Within r2SCAN, Au1 Co3 Ga2 in Pmma, No. 51 is found to have a crystal density of 10.79 g/cm^3, a decomposition energy (negative if stable) of 134 meV per atom, a cohesive energy of the solid of 3.88 eV per atom and a DOS at the Fermi level of 0.54 per eV per atom.
a (111)-oriented Al1 Nb1 Zn2 surface in P4/mmm, No. 123 was studied in r2SCAN, where its work function φ equals 4.58 eV.
Within HSE06, O2 Rb2 in Immm, No. 71 is found to have an enthalpy of formation of -0.96 eV per atom. As measured, it has a formation enthalpy of -472 kJ/mol (298 K).
Within r2SCAN, the (001) surface of Co4GeB in Pnma (no spin) is found to have a surface energy γ of 1.86 J/m².
Al2 As4 Be1 Cs2 Li2 in Ibam, No. 72 was studied in r²SCAN+rVV10, where its net spin moment equals 0.00 Bohr magnetons per atom.
Hf4 N3 O2 in R-3m, No. 166 was studied in r2SCAN, where its K0 equals 119 GPa.
a (01-18)-oriented Bi12 Ca16 S20 Sc15 Ta1 surface in R3m, No. 160 was studied in r2SCAN, where its r2SCAN molecular adsorption energy of H2 equals -0.42 eV.
Within HSE06, Ni1 Pb15 S32 in P1, No. 1 (without spin polarization) is found to have a mean atomic volume of 23.8 Å^3/atom.